NbCoIr2 (Amm2) / r²SCAN / formation energy -0.48 eV per atom